{"compound": "LaO2", "space_group": "C2/m", "system": "(010) surface, 8.2 Å film", "method": "HSE06", "ionization energy [eV]": 4.58}
{"compound": "N4 Ta1 W3", "space_group": "#25", "system": "Mo_{W} (site 2 of 3), substituted fraction x = 1/12", "method": "HSEsol", "remark": "doubtful: the cell isn't fully relaxed", "electronic DOS in a window of about ±0.4 eV centered on the Fermi energy [states/eV per atom]": 0.350}
{"compound": "O5 Ti4", "space_group": "#87", "system": "Nb_{Ti}, substituted fraction x = 1/16", "method": "r2SCAN+SOC", "electronic DOS in a window of about ±0.4 eV centered on the Fermi energy [states/eV per atom]": 0.435}
{"compound": "As2 Ba5", "space_group": "#2", "system": "neutral V_{Ba} (4-fold site), 28-site supercell, μ_As at the As-rich limit", "method": "r2SCAN", "energy of formation [eV]": -0.17}